At the DFT (r2SCAN) level, Ga substituting for Ge (site 2 of 3) in Ge3Zr2TiO9 [P3] (1 in 9) shows a substitution energy of 0.41 eV.
At the hybrid DFT (HSE06) level, the (110) surface plane of TiTaNbMo$_6$ [Fmm2, No. 42] (8.6 Å slab) shows a computed band gap of 0.00 eV.
At the mBEEF level, a neutral Pd antisite on the Nb site (site 2 of 4) in Nb$_4$IrPd$_3$Si$_4$ [Pm, No. 6] (24-atom simulation cell, with respect to the elemental phases) (remark: doubtful: it includes the strain energy of another functional's geometry) shows a formation energy of 0.88 eV.
According to DFT (PBEsol), CrN [P6$_3$/mmc, No. 194] has a formation energy of -0.76 eV/atom. In experiments on CrN (Fm-3m), the formation enthalpy is -121 kJ/mol (298 K).
At the r²SCAN+SOC level, a neutral Au vacancy in AuInSn [P6$_3$mc, No. 186] (cell size N$_{atoms}$ = 24) shows a density of states within about 0.4 eV of the Fermi level of 0.400 states/eV per atom.
According to DFT (PBEsol), Sn at the In position in La$_4$AuAg$_2$In [R-3m, No. 166] (1 of 4 replaced) has a density of states within about 0.4 eV of the Fermi level of 0.933 states/eV per atom.
At the DFT (PBEsol) level, Bi at the Ir position (site 2 of 2) in FeIr$_3$ [P4/mmm, No. 123] (1 of 24 replaced) shows a lattice constant a of 3.803 Å, a lattice constant c of 3.780 Å, a mean distance from the doped site to its 12 nearest neighbours of 2.773 Å and a change in volume per atom of 2.280 %.
According to hybrid DFT (HSE06), the (101) surface plane of Sr$_2$La$_4$Sn$_3$O$_2$ [I4/mmm, No. 139] (4.8 Å slab) has a computed smallest direct gap of 0.237 eV.
At the hybrid DFT (HSE06) level, Zn at the Fe position in FeIn$_2$Se$_4$ [I-42m, No. 121] (1 of 5 replaced) shows a net spin moment of the cell of 16 μB and a largest spin moment on one atom of 3.555 μB.
At the hybrid DFT (HSE06) level, a neutral Rh vacancy in RhNiCu$_2$Al$_4$ [Amm2, No. 38] (cell size N$_{atoms}$ = 32) shows a density of states within about 0.4 eV of the Fermi level of 0.232 states/eV per atom.
At the AM05 level, Si substituting for Ga (site 3 of 3) in Ga7AlAs8 [R3] (1 in 14) (remark: doubtful) shows a net spin moment of the cell of 0.482 μB and a largest spin moment on one atom of 0.032 μB.
At the hybrid DFT (HSE06) level, the (100) surface plane of Cd$_2$Hg$_2$ZnSe$_5$ [I-4m2, No. 119] (8.5 Å slab) shows an electron affinity of 4.32 eV.
At the DFT (LDA) level, PdPtNi$_2$GeTi [P4mm, No. 99] (remark: doubtful: the average over energy may be far from the value at the Fermi level itself, and can even change the other way) shows a density of states within about 0.4 eV of the Fermi level of 0.490 states/eV per atom.
At the DFT (r2SCAN) level, a neutral Al vacancy in Zr$_2$AuAl$_3$ [R-3m, No. 166] (48-atom simulation cell, with respect to the elemental phases) shows a formation energy of 2.82 eV.
At the DFT (r2SCAN) level, the (001) surface of BeP2 [P21/c] (6.9 Å film) shows an ionization potential of 5.24 eV.
According to DFT (r2SCAN), SrCaAu$_3$Ag [C2, No. 5] (remark: doubtful: the cell and its end members may not have kept one structure) has an energy of mixing from Sr2Au3Ag and Ca2Au3Ag in the Fmmm structure of 5.382 meV/atom.
At the hybrid DFT (HSE06) level, the (110) surface of CdSiN2 [I-42d] (16.9 Å film) shows a computed band gap of 2.71 eV.
At the DFT (r2SCAN) level, Hf$_3$Mo$_2$Pd [Cmmm, No. 65] shows a density of states within about 0.4 eV of the Fermi level of 0.949 states/eV per atom.
At the AM05 level, Ga at the Si position in SrZnSi [P6$_3$/mmc, No. 194] (1 of 8 replaced) shows a density of states within about 0.4 eV of the Fermi level of 0.343 states/eV per atom.
According to hybrid DFT (HSE06), Ca$_3$MnGa$_3$Ge$_2$ [P-62m, No. 189] (remark: doubtful: it includes the strain energy of another functional's geometry) has a formation energy of -0.45 eV/atom.
At the PBE0 level, Pb at the Bi position in AgBiF$_4$ [I4$_1$md, No. 109] (1 of 4 replaced) shows a computed widest gap near the Fermi level of 3.110 eV, a computed gap between filled and empty levels of 2.024 eV, a net spin moment of the cell of 1 μB and a largest spin moment on one atom of 0.591 μB.
At the rVV10 level, Au2Sb [P63/mmc] shows a density of states within about 0.2 eV of the Fermi level of 0.333 states/eV per atom.
According to DFT (r2SCAN), TiSi$_2$C$_3$ [Imm2, No. 44] has a formation energy of -0.24 eV/atom.
According to r²SCAN+D3(BJ)-ATM, Sc$_3$Zn$_4$Si$_2$ [P-62m, No. 189] has a volume of 16.2 Å³/atom.